Calculated properties

## hexagonal lanthanum sesquioxide, vacant O site next to H in an interstitial position, lowest formation energy configuration for each q
HSE06 hybrid DFT results
remark: an unsure charge correction; not checked against measurements
relaxation volume at charge -3, Fermi level at the top of the valence band: 12.4 Å3
ΔV$_{rel}$ (q = -3, E$_{F}$ = E$_{C}$): 9.9 Å3

## pair of bare W(110) and, as its reference, amorphous SiO$_{2}$ with 4.1 OH/nm², initial uptake of HfI4 after the inhibitor (dimethylamino)trimethylsilane (100 Pa; a full layer wherever it stays), precursor gas at 10 Pa
transition-state theory on optB88-vdW//r2SCAN+rVV10 (no better than guessing on published processes) results
remark: r2SCAN+rVV10 missed its lab check on sticking probabilities; first steps on ideal surfaces, not a film's selectivity; one patch of a glass that a learned potential made; the reference surface relaxed to a lower form; the slab has a lower form; this approach missed its lab check on selectivity; uptake on SiO2 may be too high; uptake on W(110) is rough
decadic logarithm of the uptake rate ratio r(W(110))/r(SiO$_{2}$) at 150 °C: 21.2
decadic logarithm of the uptake rate ratio r(W(110))/r(SiO$_{2}$) at 250 °C: 17.3

## the gas-phase reaction SnMe3(OH) → SnMe3 + OH
a collision-limit estimate on ωB97M-V//PBE0-D3(BJ) results
remark: not checked against measurements
upper-bound log10 k(p→∞) at 200 °C, with k in s⁻¹: -26.7
upper-bound log10 k(p→∞) at 300 °C, with k in s⁻¹: -19.0
upper-bound log10 k(p→∞) at 400 °C, with k in s⁻¹: -13.6

## an isolated pair of neutral As and Tl atoms, lowest electronic state found, head-on collision, by centre-of-mass energy
scalar-relativistic CCSD(T) results
remark: not checked against measurements
turning-point distance for a collision energy of 300 eV: 0.939 angstrom